Calculated properties

Formula & Case & Functional & Remark & lg θeq for molecular adsorption at 250 °C, with no reactions considered \\
\hline
methylated a-SiO2 (SiOCH model, 2.8 Si-CH3/nm², 1.4 OH/nm²) after the reaction O-H* + MoOF4 → O-MoOF3* + HF & H2 adsorbed, at a gas pressure of 10 Pa, in a 1.45 nm² simulation cell & transition-state theory on HSE06-D3(BJ)//r²SCAN+rVV10 & not checked against measurements; one patch of a glass that a learned potential made; the reference surface relaxed to a lower form; the slab may have a lower form & -8.5 \\
bare Mo(110) & bis(ethylbenzene)molybdenum adsorbed on a full inhibitor layer of butanethiol (bound by BuSH → C4H9S* + ½ H2; 5.9 per nm²), less one molecule per cell,, 1.54 nm² cell, gas at 10 Pa & transition-state theory on rev-vdW-DF2//r²SCAN+rVV10 & not checked against measurements; a structure isn't fully relaxed; with estimated vibrations & -10.1 \\
a-HfO2 with an OH site density of 6.7 sites/nm² & bis(dimethylamino)dimethylsilane adsorbed, at a gas pressure of 10 Pa, in a 1.19 nm² simulation cell & transition-state theory on HSE06-D3(BJ)//r²SCAN+rVV10 & not checked against measurements; one patch of a glass that a learned potential made & -3.9 \\
clean W(110) & ZrCl4 adsorbed on a full inhibitor layer of butanethiol (bound by BuSH → C4H9* + S* + ½ H2; 2.7 per nm²), less one molecule per cell,, at a gas pressure of 10 Pa, in a 1.48 nm² simulation cell & transition-state theory on optB88-vdW//r²SCAN+rVV10 & not checked against measurements; with estimated vibrations & 0.0 \\
hydroxylated (-111) surface of monoclinic ZrO2, with 4.5 bridging OH groups per nm² & HfCl4 adsorbed on a full inhibitor layer of butylphosphonic acid (bound by BuPO3H2 + OH* → PC4H10O3* + H2O; 4.5 per nm²), at a gas pressure of 10 Pa, in a 1.33 nm² simulation cell & transition-state theory on optB88-vdW//r²SCAN+rVV10 & not checked against measurements; the reference layer relaxed to a lower form; with estimated vibrations & -1.0 \\
a-Si3N4 with 4.3 NH2/nm² and 4.3 NH/nm² & butylsilane adsorbed, at a gas pressure of 10 Pa, in a 1.16 nm² simulation cell & transition-state theory on ωB97M-V//r²SCAN+rVV10 & not checked against measurements; one patch of a glass that a learned potential made; the slab has a lower form & -6.6 \\
clean Cu(111) & tricarbonyl(trimethylenemethane)ruthenium adsorbed on a full inhibitor layer of pyridine (bound by pyridine → C5H4N* + ½ H2; 4.7 per nm²), at a gas pressure of 10 Pa, in a 1.48 nm² simulation cell & transition-state theory on r²SCAN+rVV10 & not checked against measurements; with estimated vibrations & -9.6 \\
amorphous Al2O3 with 7.2 OH per nm² & Mo(C6H6)2 adsorbed on a full inhibitor layer of aniline (bound by aniline + OH* → C6H6N* + H2O; 4.5 per nm²), 1.11 nm² cell, gas at 10 Pa & transition-state theory on r²SCAN+rVV10 & not checked against measurements; a structure isn't fully relaxed; one patch of a glass that a learned potential made; the slab has a lower form; with estimated vibrations & -7.7 \\